Formula  Case  Theory  Remark  IR intensity per cell from the dynamic dipole normal to the surface [km/mol]
H-covered Si(110) surface  band of the bend of SiH bonded to Ge and two Si (2 modes per cell) at the reacting site before the step H* + H* → H2(g) (at two bonded surface atoms (Ge-H and Ge-H)), computational cell 1.3 nm² in area  PBEsol  not checked against measurements  0.7
amorphous SiO2 with 4.1 OH per nm²  band of the skeletal bend at N bonded to two C and Hf (mixed with the skeletal bend at Hf bonded to five C, two N and O; one mode per cell) at the reacting site before the step O-H* + O-Hf(C5H5)(NMe2)2* → (O)2Hf(C5H5)(NMe2)* + HNMe2 (earlier: HfCp(NMe2)3 binds at O-H and loses NMe2 as HNMe2), 1.5 nm² cell  r2SCAN+rVV10  not checked against measurements; one small patch, and a learned potential made the glass; less sure, as it couples to atoms that were held  2.4